First-principles data

## Ag1 Mg1 Zr1 [No. 129], (110)-oriented surface, 11.6 Å film
r2SCAN+SOC results
work function Φ: 4.0 eV

## S1 Sc3 Se2 [No. 71], (100)-oriented surface, 3.7 Å film
DFT-LDA results
work function Φ: 3.5 eV

## Zr3N2 [Immm], (010) surface, 9.0 Å film
HSE06 hybrid DFT results
work function Φ: 3.1 eV

## Ag1 Co2 Cu1 [No. 160], (11-20)-oriented surface, 5.2 Å film
HSE12s results
remark: doubtful: the cells may be in different spin or electronic states, so their differences needn't come from the stated change
work function Φ: 4.2 eV

## InGa2N2As [Imm2], (010) surface, 7.3 Å film
DFT (PBEsol) results
remark: doubtful
work function Φ: 3.9 eV

## Au5 Ta1 [No. 12], (100)-oriented surface, 17.9 Å film
vdW-DF3-opt1 results
work function Φ: 4.8 eV

## Mg1 N5 Ti4 [No. 71], (001)-oriented surface, 14.9 Å film
BEEF-vdW results
work function Φ: 3.6 eV

## Co1 Ge1 V1 [No. 62], (100)-oriented surface, 11.9 Å film
HSE06 hybrid DFT results
work function Φ: 4.0 eV